First-principles data

LaPtAu2 in C2/c; PBEsol; density of states within about 0.2 eV of the Fermi level 0.436 states/eV per atom
ScPtAuCu in Pmmm, +2.25% biaxial strain in the (001) plane; LDA; density of states within about 0.2 eV of the Fermi level 0.641 states/eV per atom; mean Fermi velocity 3.936 10⁵ m/s
Y$_4$CuAg$_2$In in R-3m, on the lattice of La4CuAg2In; SOGGA; density of states within about 0.2 eV of the Fermi level 0.851 states/eV per atom
Ta2Ru4CoNi in P4/mmm, -3% uniaxial strain along [001], other dimensions held; mBEEF; density of states within about 0.2 eV of the Fermi level 0.875 states/eV per atom; uniaxial stress, positive in tension -12.73 GPa
V$_3$B$_2$ in P4/mbm, -1.6% biaxial strain in the (001) plane; vdW-DF3-opt2; density of states within about 0.2 eV of the Fermi level 0.335 states/eV per atom; energy relative to the unstrained cell 9.470 meV/atom; mean in-plane stress, positive in tension -10.10 GPa
post-perovskite ferric oxide; r2SCAN; density of states within about 0.2 eV of the Fermi level 0.227 states/eV per atom; spin polarisation near the Fermi level 55.19 %; largest spin moment on one atom 4.111 μB [measured: Fe2O3 (hematite, R-3c): ordered moment 4.9 μB (for Fe, bulk)]
NbW$_2$Pt$_2$Al$_4$ in C222; r2SCAN (remark: doubtful: the average over energy may be far from the value at the Fermi level itself, and can even change the other way); density of states within about 0.2 eV of the Fermi level 0.642 states/eV per atom
VCrFe in P4/nmm; LAK (remark: doubtful); density of states within about 0.2 eV of the Fermi level 0.413 states/eV per atom; spin polarisation near the Fermi level 8.60 %; largest spin moment on one atom 2.802 μB